Computed values

The tellurium–magnesium complex (Te_As–Mg_Ga) in gallium arsenide (GaAs) (charge 0) was studied in r2SCAN, where its 3-atom average of the As net atomic charge (Bader) at 3.2 Å from the defect center equals -0.95 e, its 3-atom average of the Ga net atomic charge (Bader) at 3.3 Å from the defect center equals 0.65 e, its 2-atom average of the Ga net atomic charge (Bader) at 4.2 Å from the defect center equals 0.67 e, its 3-atom average of the Ga net atomic charge (Bader) at 5.0 Å from the defect center equals 0.67 e and its 3-atom average of the As net atomic charge (Bader) at 5.2 Å from the defect center equals -0.66 e.